Calculated properties

Formula, Space group, Case, Theory, Remark, Conduction-band effective mass [m_0], lab value
ZrGeO4, "P-4m2, No. 115", -, GGA-PBEsol, -, 0.25, -
InAlTeS2, Cm, -, HSE12s, -, 0.22, -
B4BiAsSb2, Amm2, -, vdW-DF2, doubtful: the gap is so narrow that the bands may be inverted, 0.18, -
GaAl3P2Sb2, Amm2, "-3% uniaxial strain along [001], other dimensions held", HSE, -, 0.22, -
Ga6AlPSb6, Imm2, -2% biaxial strain in the (001) plane, r²SCAN, doubtful, 0.15, -
HgClI, "P21/m, No. 11", -, r2SCAN-L, -, 0.38, -
ZrSi2O6, "C222, No. 21", under an applied pressure of 5 GPa, GGA-PBEsol, -, 0.58, -
Al3In3P2As4, "P3m1, No. 156", -, HSE, -, 0.10, -
BiGaSeO6, P312, on the lattice of BiGaTeO6, SCAN+rVV10, doubtful, 0.77, -
C7H4NiO2S7, "C2/c, No. 15", under an applied pressure of 2 GPa, rVV10, -, 2.62, -
Ca2AsI, "P3m1, No. 156", "+2.25% shear, axes [0001] and [1-100]", DFT-LDA, doubtful, 0.68, -
ZrMnO3, "R3c, No. 161", -, DFT-LDA, doubtful, 2.03, -
C16H4Cl4N4, "P-1, No. 2", +0.5% equibiaxial strain in (010), r2SCAN+D3(BJ)-ATM, doubtful, 5.32, -
CsKNa2Cd4P4, I4mm, -, GGA-PBEsol, doubtful: the gap is so narrow that the bands may be inverted, 0.06, -
C2H4N2Te2, "P21/c, No. 14", -, rVV10, -, 1.17, -
AuBr3, P21/c, on the lattice of AuCl3, rev-vdW-DF2, doubtful: the gap is so narrow that the bands may be inverted, 0.65, -
W3MoS8, Imm2, -3% biaxial strain in the (010) plane, DFT-LDA, doubtful, 0.48, -
Sb2SO6, "Ccce, No. 68", -, GGA-PBEsol, -, 0.65, -
Cs2CAs2, I4/mmm, -, TASK, -, 1.00, -
VRbCsF2Br4, "I-4m2, No. 119", -, GGA-PBEsol, doubtful, 7.73, -
Sn3GeO8, Pmmm, -, GGA-PBEsol, -, 0.18, -
hcp Ar, -, -, OFR2, -, 0.62, "Ar (solid, Fm-3m): electron mass = 0.45 m_e (from Wannier series of methyl iodide impurity, impurity absorption spectra)"
Sr2TeSe2, "I4/mmm, No. 139", under an applied pressure of 2 GPa, r²SCAN, -, 0.31, -
SnGa2ZnO6, "R3, No. 146", "+3% [11-20] uniaxial strain, lateral dimensions fixed", r²SCAN, -, 0.22, -